Simulation summary

crystal	symmetry	system	theory	result
ScC3N5	P-6	-	r²SCAN+rVV10	volume 14.9 Å³ per atom
double perovskite Sr2AlTaO6	Fm-3m	-	DFT (r2SCAN)	shear modulus 119 GPa; Young's modulus 295 GPa
Ba3Pb4Ge2	P-3m1	(10-13) facet	DFT (r2SCAN)	surface energy 0.50 J/m²
Sc2Sn3N4	P-3m1	-	r²SCAN+rVV10	formation energy -0.68 eV per atom